rev-vdW-DF2 run on MoSe₂ multilayer with 3 layers ordered AbA, CaC, AbA from bottom to top, sites lettered from the bottom, anions in capitals, doped by two symmetric gates, carriers at 300 K, atoms held fixed (remark: not checked against measurements) finished: fraction of holes in layer 1 from the bottom at p = 0.3×10¹³ cm⁻² = 0.22, fraction of holes in layer 2 from the bottom at p = 0.3×10¹³ cm⁻² = 0.56, fraction of holes in layer 3 from the bottom at p = 0.3×10¹³ cm⁻² = 0.22, fraction of carriers in layer 1 from the bottom at an electron density of 0.3×10¹³ cm⁻² = 0.23, fraction of carriers in layer 2 from the bottom at an electron density of 0.3×10¹³ cm⁻² = 0.54, fraction of carriers in layer 3 from the bottom at an electron density of 0.3×10¹³ cm⁻² = 0.23
r²SCAN+rVV10 run on AbA/BcB/CaC-stacked 3-layer WSe₂, sites lettered from the bottom, anions in capitals, doped by two symmetric gates, carriers at 300 K, atoms held fixed (remark: not checked against measurements) finished: fraction of holes in layer 1 from the bottom at p = 0.3×10¹³ cm⁻² = 0.16, fraction of holes in layer 2 from the bottom at p = 0.3×10¹³ cm⁻² = 0.57, fraction of holes in layer 3 from the bottom at p = 0.3×10¹³ cm⁻² = 0.28, fraction of carriers in layer 1 from the bottom at an electron density of 0.3×10¹³ cm⁻² = 0.38, fraction of carriers in layer 2 from the bottom at an electron density of 0.3×10¹³ cm⁻² = 0.45, fraction of carriers in layer 3 from the bottom at an electron density of 0.3×10¹³ cm⁻² = 0.17